- NiPdYBaO5 (space group P4mm, tetragonal): r2SCAN density 6.752 g/cm³, mean distance to the nearest neighbour 2.095 Å, lattice constant a 3.904 Å, lattice constant c 7.605 Å, mean distance from the Pd site to its 5 nearest neighbours 2.044 Å